compound  case  functional  remark  quadrupole coupling C_Q of ¹⁷O [MHz]  field-gradient asymmetry η
amorphous InGaZnO4 of low density (5.53 g/cm³)  O atom (bonded to 2 In and 1 Ga; 1.94 Å from the defect) at interstitial H (charge -1; as a hydroxyl; nearest metals In at 2.6 Å, In at 2.7 Å, In at 2.9 Å, Ga at 3.1 Å and In at 3.3 Å)  r2SCAN meta-GGA  such values missed their lab check; a learned potential made the glass; metals trap two of the electrons, and in HSE06 such forms are almost never as stable as charge +1  4.14  0.66